crystal & space group & theory & result \\
\hline
K(HF)2(AsF6) & C2/m & DFT (r2SCAN) & 1s-projected electron count per H site in the occupied bands 0.3; centroid of the occupied H 1s PDOS (E_VBM = 0) -4.84 eV; 2p-projected electron count per F site in the occupied bands 5.6; centroid of the occupied F 2p PDOS (E_VBM = 0) -1.67 eV \\
intermetallic W3Fe & #65 & DFT (r2SCAN) & 5d-projected electron count per W site in the occupied bands 5.0; occupied W 5d band centre relative to E_F -3.14 eV; 3d-projected electron count per Fe site in the occupied bands 6.6; occupied Fe 3d band centre relative to E_F -2.79 eV \\
cerium plutonium oxide CePu2O6 & #164 & r2SCAN+U & 5d-projected electron count per Ce site in the occupied bands 1.4; centroid of the occupied Ce 5d PDOS (E_VBM = 0) -3.43 eV; 4f-projected electron count per Ce site in the occupied bands 0.8; centroid of the occupied Ce 4f PDOS (E_VBM = 0) -1.84 eV; 6d-projected electron count per Pu site in the occupied bands 1.3; centroid of the occupied Pu 6d PDOS (E_VBM = 0) -3.52 eV \\
calcium manganese antimonide CaMn2Sb2 & #164 & r2SCAN+rVV10 & 3d-projected electron count per Mn site in the occupied bands 5.4; centroid of the occupied Mn 3d PDOS (E_VBM = 0) -3.78 eV; 5s-projected electron count per Sb site in the occupied bands 1.7; centroid of the occupied Sb 5s PDOS (E_VBM = 0) -9.76 eV; 5p-projected electron count per Sb site in the occupied bands 4.6; centroid of the occupied Sb 5p PDOS (E_VBM = 0) -2.78 eV \\